First-principles data

Crystal; System; Method; Remark; Result
adsorbed CH₃C(C)C(C)(CH₃)O on Ru(0001); -; r2SCAN+rVV10//rev-vdW-DF2; the same calculation in rev-vdW-DF2 missed its lab check; formation energy w.r.t. CH₄(g) + H₂O(g) + H₂(g) 5.63 eV
substitutional F at the O site in low-density amorphous InGaZnO₄ (ρ = 5.53 g/cm³); for E_F at the conduction band minimum and ½F₂ and ½O₂ reservoirs, at the oxygen site formerly bound to zinc at 1.84 and 1.87 Å and indium at 2.11 Å; HISS; "a learned potential made the glass; not checked against measurements; one site in one model; may include the glass's own relaxation; includes a lasting rearrangement of the glass"; formation energy at charge +1 -1.00 eV